Simulation summary

Calculations on a Si dangling bond (backed by three Si, a centre of the Pb family) with added H near the interface of interface between SiO₂ and Si(110) (in the silicon, 0.9 Å away from interface 2) with DFT-r2SCAN (remark: one site in one model; this method missed its lab check) yield a Si-H bond length, charge state 0 of 1.485 Å, a harmonic ν(Si-H) at charge state 0 of 2217 cm^-1, a fundamental Si-H stretch frequency (anharmonic), charge state 0 of 2152 cm^-1, a harmonic Si-D bond-stretching wavenumber, charge state q = 0 of 1595 cm^-1 and an anharmonically corrected Si-D stretch wavenumber for charge state 0 of 1561 cm^-1. With DFT-r2SCAN, we obtain for a Si dangling bond (backed by two O and one Si) with added H near the interface of SiO2 on Si0.75Ge0.25(110) strained to Si (1.4 Å into the amorphous SiO2 from interface 1) (remark: one site in one model; this method missed its lab check) a Si-H bond length, charge state 0 of 1.475 Å, a harmonic ν(Si-H) at charge state 0 of 2254 cm^-1, a fundamental Si-H stretch frequency (anharmonic), charge state 0 of 2188 cm^-1, a harmonic Si-D bond-stretching wavenumber, charge state q = 0 of 1622 cm^-1 and an anharmonically corrected Si-D stretch wavenumber for charge state 0 of 1587 cm^-1.